crystal; symmetry; method; result
As2 Pd7 Zr1; I4/mmm; r2SCAN; "stiffness matrix element C11 209 GPa; stiffness matrix element C12 132 GPa; stiffness matrix element C13 142 GPa; stiffness matrix element C33 191 GPa; stiffness matrix element C44 63.3 GPa; stiffness matrix element C66 40.3 GPa"
Ni1 O2 Se1; Pm; r2SCAN+U; "stiffness matrix element C44 17.7 GPa; stiffness matrix element C55 28.8 GPa; stiffness matrix element C66 25.6 GPa; stiffness matrix element C15 15.1 GPa; stiffness matrix element C25 8.2 GPa; stiffness matrix element C35 13.8 GPa"